DFT results

Within r²SCAN ΔSCF, In on Ge's site next to N on Ge's site in diamond-cubic Ge (Fd-3m) (at the measured lattice, charge 0, atom: Ge with 1 N at 2.06 Å and 3 Ge at 2.48 to 2.52 Å, 2.1 Å from the defect) (remark: such values missed their lab check; one k-point can split like atoms by about 0.3 eV) is found to have an initial-state Ge 2p binding-energy shift with respect to the pristine crystal of 0.54 eV.